Calculated properties

Task: estimate the r2SCAN meta-GGA result for the Zn<sub>2</sub>Au<sub>2</sub>La (100) surface (space group I4/mmm) (6.1 Å thick film).
Answer: density of states within about 0.2 eV of the Fermi level 0.628 states/eV per atom